the reaction CH3CH2OH* → CH3CHOH* + H* on Mo(110) precovered with 10.7 O per nm², 1.12 nm² cell by rev-vdW-DF2 (remark: the layer has a lower arrangement that the search missed) -> stretched C-H bond length in the TS geometry (bond breaking) 1.65 Å, ν‡ (magnitude of the imaginary frequency, fixed slab) 812 cm-1, Bader charge on the adsorbate in the transition state (net) -0.25 e, ZPE difference between transition state and initial state -0.17 eV
(CH3)3CNH2* → CH3C(CH2)(CH3)NH2* + H* on Rh(111) precovered with 6.0 Cl/nm², 1.01 nm² of surface per periodic cell by rev-vdW-DF2 (remark: the barrier may be too high, as the path starts above the reactants' lowest state) -> stretched C-H bond length in the TS geometry (bond breaking) 1.56 Å, ν‡ (magnitude of the imaginary frequency, fixed slab) 901 cm-1, Bader charge on the adsorbate in the transition state (net) 0.23 e, ZPE difference between transition state and initial state -0.19 eV
the reaction (CH3)2NNH2* → CH3N(CH2)NH2* + H* on Ir(111) precovered with 3.1 acac per nm², 1.61 nm² cell, acac: acetylacetonate by rev-vdW-DF2 (remark: the layer has a lower arrangement that the search missed; the layer rearranges into a higher form than its reference, and a lower one may exist; the search may have missed a lower arrangement of the layer) -> stretched C-H bond length in the TS geometry (bond breaking) 1.54 Å, ν‡ (magnitude of the imaginary frequency, fixed slab) 829 cm-1, Bader charge on the adsorbate in the transition state (net) 0.29 e, ZPE difference between transition state and initial state -0.06 eV
dissociation of adsorbed CH3CH(CH3)NCHCHNC(CH2)CH3 into CH3C(CH2)NCHCHNC(CH3)CH3* and H* on Al-terminated NiAl(100) by rev-vdW-DF2 -> stretched C-H bond length in the TS geometry (bond breaking) 1.56 Å, ν‡ (magnitude of the imaginary frequency, fixed slab) 653 cm-1, Bader charge on the adsorbate in the transition state (net) -3.08 e, ZPE difference between transition state and initial state -0.15 eV
reaction Ru(CH2CHCHCH2)(PhEt)* → Ru(cyclo[C(CH2CH2)CHCHCHCHCH])(CH2CHCHCH2)* + H* on Ru(10-15) precovered with 5.9 CO per nm², 1.69 nm² cell, PhEt: ethylbenzene by rev-vdW-DF2 -> stretched C-H bond length in the TS geometry (bond breaking) 1.63 Å, ν‡ (magnitude of the imaginary frequency, fixed slab) 886 cm-1, Bader charge on the adsorbate in the transition state (net) -0.28 e, ZPE difference between transition state and initial state -0.14 eV